Computed values

According to r2SCAN+rVV10, Ga2 Sr1 (I4₁/amd, tetragonal) has an average DOS within approximately ±0.4 eV of the Fermi level of 0.516 states/eV per atom. At the r2SCAN meta-GGA level, Ag1 Au1 Nb2 Sc2 (Cm, monoclinic) shows an average DOS within approximately ±0.4 eV of the Fermi level of 0.720 states/eV per atom. At the r2SCAN meta-GGA level, Ta3Nb3Sb2 (R32) (1 + 1 superlattice) shows an average DOS within approximately ±0.4 eV of the Fermi level of 0.474 states/eV per atom. According to GGA-PBE, PtAu4 (R-3m) has an average DOS within approximately ±0.4 eV of the Fermi level of 0.363 states/eV per atom. At the r2SCAN meta-GGA level, Ca1 Ir4 Zr1 (F4̄3m, cubic) (1 + 1 superlattice) shows an average DOS within approximately ±0.4 eV of the Fermi level of 0.625 states/eV per atom. According to PW91, N2 W1 Zr1 (P6̄m2, hexagonal) has an average DOS within approximately ±0.4 eV of the Fermi level of 0.405 states/eV per atom. According to GGA-PBEsol, C2 Ge4 Si4 Sn1 Zr1 (Pmm2, orthorhombic) (2 + 2 superlattice) (remark: doubtful) has an average DOS within approximately ±0.4 eV of the Fermi level of 0.351 states/eV per atom. At the GGA-PBE level, Ge1 Pd1 Pt1 Si1 (Pm, monoclinic) (2 + 2 superlattice) shows an average DOS within approximately ±0.4 eV of the Fermi level of 0.268 states/eV per atom. According to optB88-vdW, HfZrS2TeSe (P3m1) (2 + 2 superlattice) has an average DOS within approximately ±0.4 eV of the Fermi level of 0.172 states/eV per atom. At the r2SCAN meta-GGA level, C2 N2 Nb1 Ta1 W2 (Pmm2, orthorhombic) (3 + 3 superlattice) shows an average DOS within approximately ±0.4 eV of the Fermi level of 0.114 states/eV per atom. At the GGA-PBE level, Co1 Cu1 Ge1 Mn2 Sn1 (P6̄m2, hexagonal) (1 + 1 superlattice) shows an average DOS within approximately ±0.4 eV of the Fermi level of 0.744 states/eV per atom, a spin polarisation of the electronic states near the Fermi level of -26.06 % and a largest single-site spin moment (m_max) of 3.106 Bohr magnetons. According to SCAN, Ta6SnSb (Pm-3) (1 + 1 superlattice) (remark: doubtful) has an average DOS within approximately ±0.4 eV of the Fermi level of 0.633 states/eV per atom. According to GGA-PBE, As1 Nb1 P1 Ta1 (Pmm2, orthorhombic) (1 + 1 superlattice) has an average DOS within approximately ±0.4 eV of the Fermi level of 0.246 states/eV per atom. According to r2SCAN meta-GGA, S4 Se4 Sn2 W1 Zr1 (C2/m, monoclinic) (1 + 1 superlattice) has an average DOS within approximately ±0.4 eV of the Fermi level of 0.393 states/eV per atom. At the r2SCAN+SOC level, LaThZn4 (Pmmm) (1 + 1 superlattice) shows an average DOS within approximately ±0.4 eV of the Fermi level of 0.848 states/eV per atom. At the optB88-vdW level, As1 Ga2 N1 (Pmn2₁, orthorhombic) shows an average DOS within approximately ±0.4 eV of the Fermi level of 0.091 states/eV per atom.